First-principles data

When Sc₅AsSe₄ in Immm is calculated with r²SCAN, the resistivity at 300 K of a square wire 8 nm wide in r2SCAN, with any correction for spin-orbit coupling is 45.5 μΩ cm, the Drude lifetime of the electrons at 300 K in r2SCAN, with any correction for spin-orbit coupling is 5.0 fs, the phonon-limited resistivity at 77 K by Ziman's formula in r2SCAN, with any correction for spin-orbit coupling is 6.19 μΩ cm, the plasma energy in r2SCAN, with any correction for spin-orbit coupling is 5.20 eV, the rise of the phonon-limited resistivity with temperature at 300 K in r2SCAN, with any correction for spin-orbit coupling is 0.356 % per K and the ratio of the highest to the lowest resistivity by direction is 1.06.
When RuNi₆Ca₃B₂ in R3̄m is calculated with r²SCAN, the resistivity at 300 K of a square wire 8 nm wide in r2SCAN, with any correction for spin-orbit coupling is 40.0 μΩ cm, the Drude lifetime of the electrons at 300 K in r2SCAN, with any correction for spin-orbit coupling is 11.4 fs, the phonon-limited resistivity at 77 K by Ziman's formula in r2SCAN, with any correction for spin-orbit coupling is 6.77 μΩ cm, the plasma energy in r2SCAN, with any correction for spin-orbit coupling is 3.04 eV, the rise of the phonon-limited resistivity with temperature at 300 K in r2SCAN, with any correction for spin-orbit coupling is 0.376 % per K and the ratio of the highest to the lowest resistivity by direction is 1.98.
We ran r²SCAN on Sm4Ni3Rh in Pmm2 and found that its resistivity at 300 K of a square wire 8 nm wide in r2SCAN, with any correction for spin-orbit coupling is 37.8 μΩ cm, its Drude lifetime of the electrons at 300 K is 8.5 fs, its phonon-limited resistivity at 77 K by Ziman's formula in r2SCAN, with any correction for spin-orbit coupling is 7.33 μΩ cm, its plasma energy in r2SCAN is 4.04 eV, its rise of the phonon-limited resistivity with temperature at 300 K in r2SCAN, with any correction for spin-orbit coupling is 0.344 % per K and its ratio of the highest to the lowest resistivity by direction in r2SCAN, with any correction for spin-orbit coupling is 2.08.
We ran r²SCAN on Y₃P₂Se in P3̄m1 and found that its resistivity at 300 K of a square wire 8 nm wide in r2SCAN, with any correction for spin-orbit coupling is 38.5 μΩ cm, its Drude lifetime of the electrons at 300 K in r2SCAN, with any correction for spin-orbit coupling is 21.6 fs, its phonon-limited resistivity at 77 K by Ziman's formula is 1.96 μΩ cm, its plasma energy in r2SCAN, with any correction for spin-orbit coupling is 3.77 eV, its rise of the phonon-limited resistivity with temperature at 300 K in r2SCAN, with any correction for spin-orbit coupling is 0.381 % per K and its ratio of the highest to the lowest resistivity by direction in r2SCAN, with any correction for spin-orbit coupling is 2.34.
We ran r²SCAN on orthorhombic rhodium monosilicide and found that its resistivity at 300 K of a square wire 8 nm wide in r2SCAN, with any correction for spin-orbit coupling is 34.7 μΩ cm, its Drude lifetime of the electrons at 300 K in r2SCAN, with any correction for spin-orbit coupling is 14.9 fs, its phonon-limited resistivity at 77 K by Ziman's formula is 8.54 μΩ cm, its plasma energy in r2SCAN, with any correction for spin-orbit coupling is 2.55 eV, its rise of the phonon-limited resistivity with temperature at 300 K in r2SCAN, with any correction for spin-orbit coupling is 0.368 % per K and its ratio of the highest to the lowest resistivity by direction in r2SCAN, with any correction for spin-orbit coupling is 10.01.
We ran r²SCAN on Zr₂YN₃ in I4/mmm and found that its resistivity at 300 K of a square wire 8 nm wide in r2SCAN, with any correction for spin-orbit coupling is 32.3 μΩ cm, its Drude lifetime of the electrons at 300 K in r2SCAN, with any correction for spin-orbit coupling is 5.5 fs, its phonon-limited resistivity at 77 K by Ziman's formula in r2SCAN, with any correction for spin-orbit coupling is 2.18 μΩ cm, its plasma energy in r2SCAN, with any correction for spin-orbit coupling is 6.29 eV, its rise of the phonon-limited resistivity with temperature at 300 K in r2SCAN, with any correction for spin-orbit coupling is 0.421 % per K and its ratio of the highest to the lowest resistivity by direction in r2SCAN, with any correction for spin-orbit coupling is 1.26.
We ran r²SCAN on Ga₄NiY in Cmcm (spin-orbit: if heavy) and found that its resistivity at 300 K of a square wire 8 nm wide in r2SCAN, with any correction for spin-orbit coupling is 31.0 μΩ cm.
When Y₅Ge₃ in P6₃/mcm is calculated with r²SCAN, the resistivity at 300 K of a square wire 8 nm wide in r2SCAN, with any correction for spin-orbit coupling is 146.4 μΩ cm, the Drude lifetime of the electrons at 300 K is 14.6 fs, the phonon-limited resistivity at 77 K by Ziman's formula in r2SCAN, with any correction for spin-orbit coupling is 21.91 μΩ cm, the plasma energy in r2SCAN is 1.65 eV, the rise of the phonon-limited resistivity with temperature at 300 K in r2SCAN, with any correction for spin-orbit coupling is 0.354 % per K and the ratio of the highest to the lowest resistivity by direction in r2SCAN, with any correction for spin-orbit coupling is 1.05.
When CuBaSi in P6₃/mmc (spin-orbit: if heavy) is calculated with r²SCAN, the resistivity at 300 K of a square wire 8 nm wide in r2SCAN, with any correction for spin-orbit coupling is 30.2 μΩ cm.
We ran r²SCAN on Cu₁₀YBa in Pmmm and found that its resistivity at 300 K of a square wire 8 nm wide in r2SCAN, with any correction for spin-orbit coupling is 16.4 μΩ cm, its Drude lifetime of the electrons at 300 K in r2SCAN, with any correction for spin-orbit coupling is 12.4 fs, its phonon-limited resistivity at 77 K by Ziman's formula in r2SCAN, with any correction for spin-orbit coupling is 3.32 μΩ cm, its plasma energy in r2SCAN, with any correction for spin-orbit coupling is 4.72 eV, its rise of the phonon-limited resistivity with temperature at 300 K in r2SCAN, with any correction for spin-orbit coupling is 0.351 % per K and its ratio of the highest to the lowest resistivity by direction is 2.64.
When Ti3ZnB4 in Pmmm is calculated with r²SCAN, the resistivity at 300 K of a square wire 8 nm wide in r2SCAN, with any correction for spin-orbit coupling is 30.4 μΩ cm, the Drude lifetime of the electrons at 300 K in r2SCAN, with any correction for spin-orbit coupling is 35.7 fs, the phonon-limited resistivity at 77 K by Ziman's formula is 0.90 μΩ cm, the plasma energy in r2SCAN, with any correction for spin-orbit coupling is 2.85 eV, the rise of the phonon-limited resistivity with temperature at 300 K in r2SCAN, with any correction for spin-orbit coupling is 0.505 % per K and the ratio of the highest to the lowest resistivity by direction in r2SCAN, with any correction for spin-orbit coupling is 2.50.
When Al₂Sr₂Si₃ in C2/m is calculated with r²SCAN, the resistivity at 300 K of a square wire 8 nm wide in r2SCAN, with any correction for spin-orbit coupling is 77.7 μΩ cm, the Drude lifetime of the electrons at 300 K in r2SCAN, with any correction for spin-orbit coupling is 11.8 fs, the phonon-limited resistivity at 77 K by Ziman's formula in r2SCAN, with any correction for spin-orbit coupling is 12.96 μΩ cm, the plasma energy in r2SCAN, with any correction for spin-orbit coupling is 2.11 eV, the rise of the phonon-limited resistivity with temperature at 300 K in r2SCAN, with any correction for spin-orbit coupling is 0.377 % per K and the ratio of the highest to the lowest resistivity by direction in r2SCAN, with any correction for spin-orbit coupling is 3.18.